Calculations on PV<sub>4</sub> in No. 221 with GGA-PBE (remark: doubtful) yield a volume of 16 Å³ per atom.
Calculations on a nanosheet of GeSe<sub>2</sub> (under an in-plane biaxial strain of +1.6%) with r²SCAN yield an electron affinity of 5.8 eV.
Calculations on As<sub>7</sub>BIn<sub>6</sub> in No. 160 with PET-MAD-S 1.6+D3(BJ) (machine-learned potential) yield a shear modulus (Hill average) of 24.29 GPa, a Young's modulus (Hill average) of 64.22 GPa, an elastic constant C11 of 87.79 GPa, an elastic constant C12 of 47.19 GPa, an elastic constant C13 of 36.22 GPa and an elastic constant C33 of 129.6 GPa.
With GGA-PBEsol, we obtain for AgCo in No. 187 a net moment of 0.8 μB per atom.